Calculated properties

Mn7 O16 V5 (space group P1̄) by r2SCAN+U -> density 4.70 g/cm3, formation energy with respect to competing phases 16 meV/atom
γ′-Cu₃Al by r2SCAN meta-GGA -> density 7.50 g/cm3, formation energy with respect to competing phases -2 meV/atom, cohesive energy (E_coh) 4.02 eV/atom, electronic density of states at the Fermi level N(EF) 0.32 per eV per atom
Ge1 In4 La3 (space group I4/mcm) by r2SCAN+rVV10 -> density 6.98 g/cm3, formation energy with respect to competing phases 12 meV/atom, cohesive energy (E_coh) 4.16 eV/atom, electronic density of states at the Fermi level N(EF) 0.70 per eV per atom
Mo4 O11 Y4 (space group Pbam) by r2SCAN+U -> density 6.08 g/cm3, formation energy with respect to competing phases 107 meV/atom
Ni1 Si31 Ti16 (space group C2) by r2SCAN meta-GGA -> density 4.20 g/cm3, formation energy with respect to competing phases 70 meV/atom, cohesive energy (E_coh) 5.17 eV/atom, electronic density of states at the Fermi level N(EF) 0.41 per eV per atom
Al8 Be8 Mo1 N24 Si7 (space group P1) by r2SCAN meta-GGA -> density 3.45 g/cm3, formation energy with respect to competing phases 89 meV/atom, cohesive energy (E_coh) 5.77 eV/atom
CePd5Al2 (space group I4/mmm) by r2SCAN meta-GGA -> density 9.30 g/cm3, formation energy with respect to competing phases -12 meV/atom, cohesive energy (E_coh) 4.85 eV/atom, electronic density of states at the Fermi level N(EF) 0.54 per eV per atom
Sb1 Tc2 Ti1 (space group Fm3̄m) by DFT (PBEsol) -> density 9.86 g/cm3, formation energy with respect to competing phases -32 meV/atom, electronic density of states at the Fermi level N(EF) 0.53 per eV per atom
In2 Sn1 Te1 (space group I4̄2d) by r2SCAN+rVV10 -> density 5.51 g/cm3, formation energy with respect to competing phases 21 meV/atom, cohesive energy (E_coh) 3.02 eV/atom
Bi7 O32 V8 W1 (space group P1) by r2SCAN meta-GGA -> density 6.64 g/cm3, formation energy with respect to competing phases 62 meV/atom, cohesive energy (E_coh) 5.27 eV/atom
triclinic magnesium pyrovanadate by r2SCAN meta-GGA -> density 3.47 g/cm3, formation energy with respect to competing phases 44 meV/atom, cohesive energy (E_coh) 5.71 eV/atom [experimental value: density 3.1 g/cm³ (triclinic, observed density)]
Mn2 Nb1 Pd9 (space group P4/mmm) by r2SCAN meta-GGA -> density 10.69 g/cm3, formation energy with respect to competing phases 14 meV/atom, cohesive energy (E_coh) 4.56 eV/atom, electronic density of states at the Fermi level N(EF) 0.55 per eV per atom
tellurium pentoxide (space group P2₁) by r2SCAN+rVV10 -> density 5.76 g/cm3, formation energy with respect to competing phases 1 meV/atom, cohesive energy (E_coh) 3.82 eV/atom [experimental value: density 5.69 g/cm³]
In4As3P (space group P-43m) by r2SCAN+rVV10 -> density 5.41 g/cm3, formation energy with respect to competing phases 3 meV/atom, cohesive energy (E_coh) 3.27 eV/atom
Ba1 Bi16 O48 Sr7 (space group P3̄1m) by HSE06 hybrid DFT -> density 6.96 g/cm3, formation energy with respect to competing phases 23 meV/atom
Li32 O64 Ru1 Ta31 (space group Amm2) by r2SCAN meta-GGA -> density 9.50 g/cm3, formation energy with respect to competing phases 40 meV/atom, cohesive energy (E_coh) 6.34 eV/atom
Ni1 Re3 (space group P6₃/mmc) by r2SCAN meta-GGA -> density 18.89 g/cm3, formation energy with respect to competing phases -100 meV/atom, cohesive energy (E_coh) 6.94 eV/atom, electronic density of states at the Fermi level N(EF) 0.34 per eV per atom
UNi2Si2 (space group I4/mmm) by r2SCAN meta-GGA -> density 9.15 g/cm3, formation energy with respect to competing phases -87 meV/atom, cohesive energy (E_coh) 5.52 eV/atom, electronic density of states at the Fermi level N(EF) 0.56 per eV per atom
In1 Se1 Te1 (space group C2/m) by r2SCAN+rVV10 -> density 5.42 g/cm3, formation energy with respect to competing phases 86 meV/atom, cohesive energy (E_coh) 3.03 eV/atom, electronic density of states at the Fermi level N(EF) 0.19 per eV per atom
Bi8 O28 Pr1 Ta4 Y3 (space group P2/m) by r2SCAN meta-GGA -> density 8.34 g/cm3, formation energy with respect to competing phases 63 meV/atom
Cu3Mg(OH)6Cl2 (space group P-3m1) by r2SCAN+U+rVV10 -> density 3.39 g/cm3, formation energy with respect to competing phases -21 meV/atom
ordered Hf₀.₂₅Zr₀.₇₅O₂ (space group P1) by r2SCAN meta-GGA -> density 6.84 g/cm3, formation energy with respect to competing phases 0 meV/atom, cohesive energy (E_coh) 7.60 eV/atom
Be1 Cd15 O16 (space group Im3̄m), spin polarization neglected by HSE06 hybrid DFT -> density 8.02 g/cm3
Fe1 Pt2 (space group I4/mmm) by r2SCAN meta-GGA -> density 17.18 g/cm3, formation energy with respect to competing phases 4 meV/atom, cohesive energy (E_coh) 5.63 eV/atom, electronic density of states at the Fermi level N(EF) 0.57 per eV per atom
Th4GeSe3 (space group I4/mmm) by r2SCAN meta-GGA -> density 9.58 g/cm3, formation energy with respect to competing phases 2 meV/atom, cohesive energy (E_coh) 5.97 eV/atom, electronic density of states at the Fermi level N(EF) 0.69 per eV per atom
Cl7 Cs2 Mn2 (space group Cmmm) by r2SCAN+U+rVV10 -> density 3.13 g/cm3, formation energy with respect to competing phases 103 meV/atom, electronic density of states at the Fermi level N(EF) 0.07 per eV per atom
Cs1 O6 U1 V1 (space group P2₁/c) by r2SCAN+rVV10 -> density 5.59 g/cm3, formation energy with respect to competing phases -64 meV/atom, cohesive energy (E_coh) 6.17 eV/atom [experimental value: density 5.51 g/cm³ (margaritasite)]
Ce2 Pt3 Si4 Zn1 (space group P4̄m2) by r2SCAN meta-GGA -> density 9.70 g/cm3, formation energy with respect to competing phases -28 meV/atom, cohesive energy (E_coh) 5.56 eV/atom, electronic density of states at the Fermi level N(EF) 0.56 per eV per atom
F1 La15 Ni20 O10 P20 (space group I4), spin polarization neglected by r2SCAN meta-GGA -> density 6.29 g/cm3, cohesive energy (E_coh) 5.50 eV/atom, electronic density of states at the Fermi level N(EF) 0.407 per eV per atom
As2 Ge1 Hf3 Os3 (space group P6̄2m) by r2SCAN meta-GGA -> density 15.11 g/cm3, formation energy with respect to competing phases 67 meV/atom, cohesive energy (E_coh) 6.56 eV/atom, electronic density of states at the Fermi level N(EF) 0.39 per eV per atom
Nb3 Pd1 (space group Cmmm) by r2SCAN meta-GGA -> density 9.35 g/cm3, formation energy with respect to competing phases 16 meV/atom, cohesive energy (E_coh) 6.02 eV/atom, electronic density of states at the Fermi level N(EF) 0.80 per eV per atom
Rh2 Ru1 (space group I4/mmm) by r2SCAN meta-GGA -> density 12.45 g/cm3, formation energy with respect to competing phases 9 meV/atom, cohesive energy (E_coh) 5.72 eV/atom, electronic density of states at the Fermi level N(EF) 0.93 per eV per atom